First-principles data

AlZn$_3$ [P4/mmm], neutral vacancy on the aluminum sublattice, 32-atom cell, Al-rich | r²SCAN (remark: doubtful) | energy of formation 0.23 eV
SnGe7Se8 [Pm], neutral Ge vacancy (site 1 of 7), 32-atom cell, from the pure elements | rev-vdW-DF2 (remark: doubtful: it includes the strain energy of another functional's geometry) | energy of formation 1.59 eV
Hg$_2$BeTe$_3$ [P3m1], neutral vacancy on the tellurium sublattice (site 6 of 6), 36-atom cell, from the pure elements | HSE06 (remark: doubtful: it includes the strain energy of another functional's geometry) | energy of formation 1.17 eV
AgMgKSe$_2$ [Cmme], neutral silver antisite on the magnesium site, 30-atom cell, from the pure elements | r²SCAN | energy of formation 3.15 eV
MoTi$_2$C$_2$Si [P6$_3$mc], neutral silicon antisite on the carbon site (next to 3 Mo and 3 Ti), 48-atom cell, from the pure elements | LDA (remark: doubtful: it includes the strain energy of another functional's geometry) | energy of formation 2.41 eV
RhLaSr$_2$ [Cm], neutral native lanthanum interstitial, 36-atom cell, from the pure elements | PBEsol | energy of formation 1.00 eV
La4AsTe7 [P-4m2], neutral H interstitial, 24-atom cell, from the pure elements | r²SCAN | energy of formation 1.37 eV
TiHfSb [P4/nmm], neutral vacancy on the titanium sublattice, 24-atom cell, from the pure elements | LDA (remark: doubtful: it includes the strain energy of another functional's geometry) | energy of formation 1.75 eV
HgIr$_2$O$_6$ [P$\bar{3}$1m], neutral native iridium interstitial, 27-atom cell, from the pure elements | LDA (remark: doubtful: it includes the strain energy of another functional's geometry) | energy of formation -0.07 eV
IrMoTiZr [F$\bar{4}$3m], neutral titanium antisite on the iridium site, 32-atom cell, from the pure elements | r²SCAN+SOC | energy of formation 1.95 eV
Nb$_2$ZrHf$_2$S$_{10}$ [P3m1], neutral vacancy on the sulfur sublattice (site 6 of 10), 45-atom cell, from the pure elements | rVV10 | energy of formation 3.52 eV
NiCo$_2$Rb$_2$S$_4$ [Fmmm], neutral vacancy on the nickel sublattice, 36-atom cell, from the pure elements | r²SCAN+rVV10 | energy of formation 1.72 eV
Cd$_4$SSe$_3$ [Pmm2], neutral fluorine at an interstitial site, 32-atom cell, from the pure elements | r²SCAN+SOC (remark: doubtful: it includes the strain energy of another functional's geometry) | energy of formation -1.86 eV
Co$_3$Y$_2$Ge [P6$_3$/mmc], neutral vacancy on the yttrium sublattice, 36-atom cell, from the pure elements | MACE-MPA-0 (machine-learned potential) | energy of formation 1.01 eV
Al$_6$GaAg$_2$ [C2/m], neutral oxygen at an interstitial site, 27-atom cell, from the pure elements | PBEsol | energy of formation -3.43 eV
SrGa2B2O7 [Cmcm], neutral Ga interstitial, 48-atom cell, from the pure elements | r²SCAN+D3(BJ)-ATM | energy of formation 4.97 eV
Si$_4$C [C2/m], neutral vacancy on the silicon sublattice (site 3 of 4), 30-atom cell, Si-rich | SCAN (remark: doubtful: it includes the strain energy of another functional's geometry) | energy of formation 1.62 eV
Ga7P4AsSb2 [Cm], neutral Ga vacancy (site 3 of 7), 28-atom cell, from the pure elements | r²SCAN | energy of formation 3.27 eV
ZrCuBr$_6$ [C2], neutral hydrogen at an interstitial site, 32-atom cell, from the pure elements | LDA (remark: doubtful: it includes the strain energy of another functional's geometry) | energy of formation -0.68 eV
CaLaNi4In2 [Pmm2], neutral La vacancy, 32-atom cell, from the pure elements | PBEsol | energy of formation 3.18 eV
GaRh$_4$LiO$_8$ [F$\bar{4}$3m], neutral rhodium antisite on the gallium site, 56-atom cell, from the pure elements | BLYP (remark: doubtful: it includes the strain energy of another functional's geometry) | energy of formation 3.68 eV
W$_5$Ta$_6$Ti [Immm], neutral titanium antisite on the tungsten site (site 1 of 3), 24-atom cell, from the pure elements | r²SCAN+SOC | energy of formation 0.36 eV
SnGe4SiN8 [F-43m], neutral Ge-on-N antisite (next to 3 Ge and 1 Si), 28-atom cell, from the pure elements | OFR2 (remark: doubtful: it includes the strain energy of another functional's geometry) | energy of formation 5.81 eV
NbAlO$_4$ [F$\bar{4}$3m], neutral vacancy on the aluminum sublattice, 24-atom cell, from the pure elements | HSE06 (remark: doubtful: it includes the strain energy of another functional's geometry) | energy of formation 16.78 eV